Simulation summary

crystal & case & theory & remark & activation energy for defect diffusion (charge +1, 100–400 °C) [eV] & log D$_{0}$ (base 10, D$_{0}$ in cm²/s) from the Arrhenius relation D = D$_{0}$ exp(-E$_{a}$/kT), q = +1, 100 to 400 °C \\
\hline
interstitial H in amorphous In2O3 (in cells of 150 atoms) & 150-atom sample no. 5 & HSE06 + transition-state theory with r2SCAN prefactors & a learned potential made the glass; the activation energy is too high, to judge by measurements on In-Ga-Zn oxides & 1.19 & -0.6 \\
H_i defect in amorphous In-Ga-Mg oxide, cation ratio In:Ga:Mg = 1:1:1 & 154-atom cell, configuration 4 & HSE06 + transition-state theory with r2SCAN prefactors & a learned potential made the glass; the activation energy is too high, to judge by measurements on In-Ga-Zn oxides & 1.43 & -0.5 \\
H interstitial in amorphous In-Si-O (In:Si = 5:1) & 155-atom cell, configuration 1 & HSE06 (relaxed in HSE06) + transition-state theory with r2SCAN prefactors & a learned potential made the glass; the activation energy is too high, to judge by measurements on In-Ga-Zn oxides & 1.12 & -2.1 \\